Simulation summary

| Compound | Symmetry | System | Method | Remark | Result |
|---|---|---|---|---|---|
| hexagonal BO3SbSr3 | P63/mmc | O monovacancy (VO) | r2SCAN with HSE06 band edges | - | (+2/+1) charge transition level above the VBM 0.39 eV; (+2/+1) charge transition level below the CBM 2.53 eV; (+1/0) charge transition level above the VBM 0.97 eV; (+1/0) charge transition level below the CBM 1.96 eV |
| monoclinic strontium monoaluminate | - | Cl atom occupying an O lattice site (ClO), position 2a, x/a = 0.34, y/b = 0.5, z/c = 0.33 | HSE06 | - | (+1/-1) charge transition level above the VBM 5.05 eV; (+1/-1) charge transition level below the CBM 0.90 eV |
| AgBiF4 | P4/mmm | F vacancy | HSE06 | - | (+1/-1) charge transition level above the VBM 3.10 eV; (+1/-1) charge transition level below the CBM 0.71 eV |
| monoclinic Cu2HgSSiTe3 | Cm | La atom occupying a Hg lattice site (LaHg) | HSE06 | - | (+1/0) charge transition level above the VBM 0.78 eV; (+1/0) charge transition level below the CBM 0.01 eV |
| Sr3Mg2Cu2As4 | P-3m1 | Cu on Mg's site | HSE06 | - | (0/-1) charge transition level above the VBM 0.02 eV; (0/-1) charge transition level below the CBM 0.98 eV |
| MgMoN2 | P63/mmc | Mo on N's site | r2SCAN with HSE06 band edges | - | (-1/-2) charge transition level above the VBM 1.16 eV; (-1/-2) charge transition level below the CBM 0.08 eV |
| orthorhombic HgMg2S3 | Fdd2 | Al atom occupying a Mg lattice site (AlMg), position 8a, x/a = 0, y/b = 0, z/c = 0 | DD-RSH-CAM | further charges may be stable | (+1/0) charge transition level above the VBM 3.44 eV; (+1/0) charge transition level below the CBM 0.04 eV |
| Ba3ThSe5S2 | Imm2 | F on S's site | r2SCAN+rVV10 with HSE06 band edges | - | (+1/0) charge transition level above the VBM 0.76 eV; (+1/0) charge transition level below the CBM 1.72 eV; (0/-1) charge transition level above the VBM 0.77 eV; (0/-1) charge transition level below the CBM 1.72 eV |